According to HSE06 on r²SCAN geometries, an O atom (bonded to 2 In and 1 Ga at 1.86 to 2.11 Å) in amorphous oxide with a metal composition of In:Ga:Zn = 3:1:2 (defect-free quenched configuration #1) (remark: such values missed their lab check; a learned potential made the glass) has a ¹⁷O quadrupolar coupling constant C_Q of 5.66 MHz. At the r²SCAN with semicore states level, an O atom (bonded to 2 In and 2 Zn at 1.97 to 2.21 Å) in amorphous oxide with a metal composition of In:Ga:Zn = 1:2:1 (defect-free quenched configuration #4) (remark: such values missed their lab check; a learned potential made the glass) shows a ¹⁷O quadrupolar coupling constant C_Q of 2.89 MHz. According to LAK on r²SCAN geometries, an O atom (bonded to 1 In and 2 Ga; 2.54 Å from the defect) at an O vacancy holding two H (charge +2; as one H on metal and a hydroxyl; the missing O was bonded to 1 In and 2 Ga; nearest metals Ga at 1.8 Å, In at 2.1 Å, Ga at 2.2 Å, In at 3.3 Å and Ga at 3.6 Å) in amorphous In-Ga oxide (In:Ga = 1:2) (remark: such values missed their lab check; a learned potential made the glass; the structure isn't a minimum in HSE06) has a ¹⁷O quadrupolar coupling constant C_Q of 5.59 MHz. According to LAK on r²SCAN geometries, an O atom (bonded to 1 In, 1 Ga and 2 Zn at 1.88 to 2.41 Å) in amorphous oxide with a metal composition of In:Ga:Zn = 4:2:3 (defect-free quenched configuration #2) (remark: such values missed their lab check; a learned potential made the glass) has a ¹⁷O quadrupolar coupling constant C_Q of 2.44 MHz. According to r²SCAN with semicore states, an O atom (bonded to 2 In and 1 Ga at 1.84 to 2.19 Å) in amorphous InGaZnO4 generated with a cooling rate of 3 K/ps (defect-free quenched configuration #4) (remark: such values missed their lab check; a learned potential made the glass) has a ¹⁷O quadrupolar coupling constant C_Q of 4.31 MHz. At the DFT (r2SCAN) level, an O atom (bonded to 3 In and 1 Zn; 3.26 Å from the defect) at interstitial H (charge -1; as a hydroxyl; nearest metals In at 2.6 Å, Ga at 2.7 Å, In at 2.7 Å, In at 3.1 Å and Zn at 3.2 Å) in amorphous oxide with a metal composition of In:Ga:Zn = 10:1:1 (remark: such values missed their lab check; a learned potential made the glass; metals trap two of the electrons, and in HSE06 such forms are almost never as stable as charge +1; includes a lasting rearrangement of the glass) shows a ¹⁷O quadrupolar coupling constant C_Q of 1.85 MHz and a quadrupole asymmetry parameter η of 0.67. At the HSE06 on r²SCAN geometries level, an O atom (bonded to 2 In, 1 Ga and 1 Zn; to 1 In, 1 Ga and 2 Zn without the defect; 2.71 Å from the defect) at interstitial H (charge +1; as a hydroxyl; nearest metals Zn at 2.5 Å, In at 2.6 Å, Ga at 2.7 Å, In at 2.8 Å and Zn at 2.9 Å) in amorphous oxide with a metal composition of In:Ga:Zn = 1:1:4 (remark: such values missed their lab check; a learned potential made the glass) shows a ¹⁷O quadrupolar coupling constant C_Q of 2.36 MHz. According to DFT (r2SCAN), an O atom (bonded to 2 Ga and 1 Zn; 2.85 Å from the defect) at an O vacancy holding two H (charge 0; as two H on metals; the missing O was bonded to 3 Ga; nearest metals Ga at 1.8 Å, Ga at 2.0 Å, Ga at 2.4 Å, Ga at 2.8 Å and Zn at 3.2 Å) in amorphous oxide with a metal composition of In:Ga:Zn = 1:4:1 (remark: such values missed their lab check; a learned potential made the glass) has a ¹⁷O quadrupolar coupling constant C_Q of 5.07 MHz and a quadrupole asymmetry parameter η of 0.42. According to DFT (r2SCAN), an O atom (bonded to 2 Ga and 1 Zn; 3.08 Å from the defect) at an O vacancy (charge 0; the missing O was bonded to 2 Ga and 2 Zn; nearest metals Zn at 1.7 Å, Ga at 1.8 Å, Ga at 1.8 Å, Zn at 2.6 Å and Zn at 3.1 Å) in amorphous ternary oxide containing gallium and zinc in a mole ratio of 1 to 1 (remark: such values missed their lab check; a learned potential made the glass) has a ¹⁷O quadrupolar coupling constant C_Q of 4.93 MHz and a quadrupole asymmetry parameter η of 0.77. According to DFT (r2SCAN), an O atom (bonded to 1 In and 2 Ga at 1.82 to 2.12 Å) in amorphous ternary oxide containing indium and gallium in a mole ratio of 1 to 1 (defect-free quenched configuration #4) (remark: such values missed their lab check; a learned potential made the glass) has a ¹⁷O quadrupolar coupling constant C_Q of 5.08 MHz and a quadrupole asymmetry parameter η of 0.39. According to HSE06 on r²SCAN geometries, an O atom (bonded to 1 In and 3 Zn; 2.96 Å from the defect) (the lower in coupling of 2 such) at an O vacancy holding one H (charge +1; as H on metal; the missing O was bonded to 4 Zn; nearest metals Zn at 1.9 Å, Zn at 2.0 Å, Zn at 2.0 Å, Zn at 2.8 Å and Zn at 3.1 Å) in amorphous ternary oxide containing indium and zinc in a mole ratio of 1 to 5 (remark: such values missed their lab check; a learned potential made the glass) has a ¹⁷O quadrupolar coupling constant C_Q of -1.56 MHz. According to HSE06 on r²SCAN geometries, an O atom (bonded to 3 In; 3.95 Å from the defect) at interstitial H (charge -1; as H on metal; nearest metals In at 1.8 Å, In at 2.0 Å, Ga at 2.8 Å, In at 3.1 Å and Zn at 3.2 Å) in amorphous oxide with a metal composition of In:Ga:Zn = 2:2:1 (remark: such values missed their lab check; a learned potential made the glass; usually not the lowest form at this charge) has a ¹⁷O quadrupolar coupling constant C_Q of 5.13 MHz. At the LAK on r²SCAN geometries level, an O atom (bonded to 3 In and 1 Ga; 2.72 Å from the defect) at an O vacancy holding two H (charge 0; as two H on metals; the missing O was bonded to 4 In; nearest metals In at 2.1 Å, In at 2.2 Å, In at 2.6 Å, In at 2.6 Å and In at 3.5 Å) in amorphous ternary oxide containing indium and gallium in a mole ratio of 2 to 1 (remark: such values missed their lab check; a learned potential made the glass) shows a ¹⁷O quadrupolar coupling constant C_Q of -1.94 MHz. According to DFT (r2SCAN), an O atom (bonded to 4 In; 3.05 Å from the defect) at an O vacancy holding two H (charge 0; as two H on metals; the missing O was bonded to 3 In and 1 Zn; nearest metals In at 2.1 Å, In at 2.1 Å, In at 2.1 Å, In at 3.3 Å and In at 3.8 Å) in amorphous oxide with a metal composition of In:Ga:Zn = 4:1:1 (remark: such values missed their lab check; a learned potential made the glass; includes a lasting rearrangement of the glass) has a ¹⁷O quadrupolar coupling constant C_Q of -1.43 MHz and a quadrupole asymmetry parameter η of 0.39. According to DFT (r2SCAN), an O atom (bonded to 1 Ga and 2 Zn; to 1 Ga and 3 Zn without the defect; 2.94 Å from the defect) at an O vacancy (charge 0; the missing O was bonded to 2 Ga and 2 Zn; nearest metals Zn at 1.6 Å, Ga at 1.6 Å, Zn at 2.2 Å, Ga at 2.3 Å and Ga at 3.2 Å) in amorphous Ga-Zn oxide (Ga:Zn = 5:1) (remark: such values missed their lab check; a learned potential made the glass) has a ¹⁷O quadrupolar coupling constant C_Q of 4.31 MHz and a quadrupole asymmetry parameter η of 0.52. According to DFT (r2SCAN), an O atom (bonded to 1 In, 2 Ga and 1 Zn at 1.83 to 2.32 Å) in amorphous oxide with a metal composition of In:Ga:Zn = 5:1:3 (defect-free quenched configuration #1) (remark: such values missed their lab check; a learned potential made the glass) has a ¹⁷O quadrupolar coupling constant C_Q of 2.99 MHz and a quadrupole asymmetry parameter η of 0.87. According to LAK on r²SCAN geometries, an O atom (bonded to 1 Ga and 3 Zn at 1.86 to 2.16 Å) in amorphous ternary oxide containing gallium and zinc in a mole ratio of 1 to 2 (defect-free quenched configuration #2) (remark: such values missed their lab check; a learned potential made the glass) has a ¹⁷O quadrupolar coupling constant C_Q of 1.87 MHz. According to LAK on r²SCAN geometries, an O atom (of a hydroxyl; neighbours Ga at 2.07 Å (which has 5 O), In at 2.24 Å (6 O), In at 2.26 Å (6 O); H at 0.978 Å; 0.98 Å from the defect) at interstitial H (charge +1; as a hydroxyl; nearest metals In at 2.4 Å, Ga at 2.5 Å, In at 2.6 Å, Ga at 3.0 Å and Ga at 3.4 Å) in amorphous ternary oxide containing indium and gallium in a mole ratio of 1 to 5 (remark: such values missed their lab check; a learned potential made the glass) has a ¹⁷O quadrupolar coupling constant C_Q of -5.58 MHz and a quadrupole asymmetry parameter η of 0.19. According to HSE06 on r²SCAN geometries, an O atom (bonded to 2 In and 1 Ga at 1.86 to 2.14 Å) in amorphous oxide with a metal composition of In:Ga:Zn = 2:1:1 (defect-free quenched configuration #4) (remark: such values missed their lab check; a learned potential made the glass) has a ¹⁷O quadrupolar coupling constant C_Q of 5.83 MHz. According to LAK on r²SCAN geometries, an O atom (bonded to 2 In and 1 Zn; 3.00 Å from the defect) at interstitial H (charge -1; as a hydroxyl; nearest metals Zn at 2.3 Å, Zn at 2.4 Å, Zn at 2.5 Å, In at 2.5 Å and Zn at 2.7 Å) in amorphous oxide with a metal composition of In:Ga:Zn = 2:1:3 (remark: such values missed their lab check; a learned potential made the glass; it may ionize in a larger cell; metals trap two of the electrons, and in HSE06 such forms are almost never as stable as charge +1; includes a lasting rearrangement of the glass) has a ¹⁷O quadrupolar coupling constant C_Q of 3.86 MHz. According to HSE06 on r²SCAN geometries, an O atom (bonded to 1 Ga and 3 Zn; 2.88 Å from the defect) at an O vacancy holding one H (charge +1; as H on metal; the missing O was bonded to 1 Ga and 2 Zn; nearest metals Ga at 1.8 Å, Zn at 1.9 Å, Zn at 2.3 Å, Zn at 2.6 Å and Ga at 3.3 Å) in amorphous In-Ga-Zn oxide (In:Ga:Zn = 1:3:6) (remark: such values missed their lab check; a learned potential made the glass) has a ¹⁷O quadrupolar coupling constant C_Q of -2.29 MHz. According to DFT (r2SCAN), an O atom (bonded to 4 Zn at 1.93 to 2.06 Å) in amorphous Ga-Zn oxide (Ga:Zn = 1:5) (defect-free, quenched sample 1) (remark: such values missed their lab check; a learned potential made the glass) has a ¹⁷O quadrupolar coupling constant C_Q of 3.36 MHz and a quadrupole asymmetry parameter η of 0.46. According to r²SCAN with semicore states, an O atom (bonded to 4 In at 2.10 to 2.33 Å) in In2O3 with an amorphous structure (defect-free quenched configuration #3) (remark: such values missed their lab check; a learned potential made the glass) has a ¹⁷O quadrupolar coupling constant C_Q of 2.54 MHz. According to LAK on r²SCAN geometries, an O atom (bonded to 3 In and 1 Ga at 1.85 to 2.43 Å) in amorphous oxide with a metal composition of In:Ga:Zn = 3:1:1 (defect-free quenched configuration #1) (remark: such values missed their lab check; a learned potential made the glass) has a ¹⁷O quadrupolar coupling constant C_Q of 2.89 MHz.